Task: estimate the r2SCAN result for a Sr₂Ca₃Si₂N₆(110) slab [#15].
Answer: E_surf 1.12 J m-2